Calculated properties

A Zn atom (bonded to 3 O; 3.21 Å from the defect) at an O vacancy holding two H (charge 0; as two H on metals; the missing O was bonded to 1 In, 1 Ga and 1 Zn; nearest metals Ga at 1.7 Å, Zn at 1.8 Å, In at 2.7 Å, Zn at 2.8 Å and In at 3.5 Å) in InGaZnO4 in a low-density amorphous state at 5.24 g/cm³ was studied in HSE06 on r2SCAN geometries (remark: such values missed their lab check; a learned potential made the glass), where its ⁶⁷Zn NMR quadrupolar coupling parameter C_Q equals 53.0 MHz.
Within LAK on r2SCAN geometries, a Zn atom (bonded to 4 O; 3.89 Å from the defect) at interstitial H (charge +1; as a hydroxyl; nearest metals Zn at 2.7 Å, In at 2.7 Å, In at 2.9 Å, Zn at 3.0 Å and In at 3.2 Å) in amorphous In-Zn oxide (In:Zn = 2:1) (remark: such values missed their lab check; a learned potential made the glass) is found to have a ⁶⁷Zn NMR quadrupolar coupling parameter C_Q of -22.2 MHz.
A Zn atom (bonded to 4 O; 3.73 Å from the defect) at an O vacancy (charge +2; the missing O was bonded to 1 Ga and 3 Zn; nearest metals Zn at 1.8 Å, Zn at 2.3 Å, Zn at 2.3 Å, Ga at 2.3 Å and Ga at 3.2 Å) in a-In–Ga–Zn–O with cation ratio In:Ga:Zn = 1:1:4 was studied in LAK on r2SCAN geometries (remark: such values missed their lab check; a learned potential made the glass; includes a lasting rearrangement of the glass; the sign means little, as η is near 1), where its ⁶⁷Zn NMR quadrupolar coupling parameter C_Q equals -21.7 MHz.
Within HSE06 on r2SCAN geometries, a Zn atom (bonded to 4 O; 2.52 Å from the defect) at interstitial H (charge +1; as a hydroxyl; nearest metals Zn at 2.4 Å, Zn at 2.5 Å, Ga at 2.6 Å, Zn at 2.7 Å and In at 2.7 Å) in a-In–Ga–Zn–O with cation ratio In:Ga:Zn = 1:3:2 (remark: such values missed their lab check; a learned potential made the glass) is found to have a ⁶⁷Zn NMR quadrupolar coupling parameter C_Q of 23.9 MHz.
Within r²SCAN, a Zn atom (neighbours O at 1.94, 1.97 and 2.09 Å; H at 1.67 Å; nearest metal Zn at 2.63 Å; 1.67 Å from the defect) at an O vacancy holding one H (charge +1; as H on metal; the missing O was bonded to 1 In and 2 Zn; nearest metals Zn at 1.8 Å, Zn at 1.9 Å, In at 2.8 Å, Zn at 2.8 Å and Zn at 3.3 Å) in a-In–Ga–Zn–O with cation ratio In:Ga:Zn = 1:1:2 (remark: such values missed their lab check; a learned potential made the glass) is found to have a ⁶⁷Zn NMR quadrupolar coupling parameter C_Q of 20.3 MHz and a quadrupolar asymmetry of 0.64.
A Zn atom (bonded to 4 O at 1.86 to 2.03 Å) in amorphous In-Zn oxide (In:Zn = 1:5) (defect-free, quenched sample 2) was studied in r²SCAN (remark: such values missed their lab check; a learned potential made the glass; the sign means little, as η is near 1), where its ⁶⁷Zn NMR quadrupolar coupling parameter C_Q equals -18.8 MHz and its quadrupolar asymmetry equals 0.94.
Within HSE06 on r2SCAN geometries, a Zn atom (bonded to 4 O at 1.89 to 2.11 Å) in a-InZnO (In:Zn = 1:2) (defect-free quenched configuration #2) (remark: such values missed their lab check; a learned potential made the glass) is found to have a ⁶⁷Zn NMR quadrupolar coupling parameter C_Q of 28.8 MHz.
Within r²SCAN, a Zn atom (with a share of the trapped electrons; neighbours O at 1.99, 2.13 and 2.22 Å; nearest metal Zn at 2.51 Å; 2.69 Å from the defect) at interstitial H (charge -1; as a hydroxyl; nearest metals Zn at 2.5 Å, Zn at 2.6 Å, Zn at 2.7 Å, Ga at 2.8 Å and Ga at 2.8 Å) in a-In–Ga–Zn–O with cation ratio In:Ga:Zn = 1:3:6 (remark: such values missed their lab check; a learned potential made the glass; metals trap two of the electrons, and in HSE06 such forms are almost never as stable as charge +1) is found to have a ⁶⁷Zn NMR quadrupolar coupling parameter C_Q of 28.3 MHz and a quadrupolar asymmetry of 0.60.
A Zn atom (bonded to 4 O at 1.92 to 2.15 Å) in a-GaZnO (Ga:Zn = 1:5) (defect-free quenched configuration #1) was studied in LAK on r2SCAN geometries (remark: such values missed their lab check; a learned potential made the glass), where its ⁶⁷Zn NMR quadrupolar coupling parameter C_Q equals 21.4 MHz.
A Zn atom (bonded to 4 O; 3.71 Å from the defect) at an O vacancy holding two H (charge +2; as one H on metal and a hydroxyl; the missing O was bonded to 3 In and 1 Ga; nearest metals Ga at 1.8 Å, In at 2.3 Å, In at 2.5 Å, In at 2.5 Å and Ga at 3.6 Å) in a-In–Ga–Zn–O with cation ratio In:Ga:Zn = 2:1:2 was studied in LAK on r2SCAN geometries (remark: such values missed their lab check; a learned potential made the glass; the sign means little, as η is near 1), where its ⁶⁷Zn NMR quadrupolar coupling parameter C_Q equals -24.4 MHz.
Within r²SCAN, a Zn atom (bonded to 4 O at 1.92 to 2.05 Å) (the higher in coupling of 2 such) in a-GaZnO (Ga:Zn = 1:2) (defect-free quenched configuration #2) (remark: such values missed their lab check; a learned potential made the glass) is found to have a ⁶⁷Zn NMR quadrupolar coupling parameter C_Q of 8.9 MHz and a quadrupolar asymmetry of 0.89.
A Zn atom (bonded to 4 O; 3.27 Å from the defect) at interstitial H (charge +1; as a hydroxyl; nearest metals Zn at 2.3 Å, In at 2.5 Å, Zn at 2.7 Å, Zn at 2.7 Å and Zn at 2.8 Å) in a-InZnO (In:Zn = 1:3) was studied in r²SCAN (remark: such values missed their lab check; a learned potential made the glass; includes a lasting rearrangement of the glass), where its ⁶⁷Zn NMR quadrupolar coupling parameter C_Q equals 26.8 MHz and its quadrupolar asymmetry equals 0.85.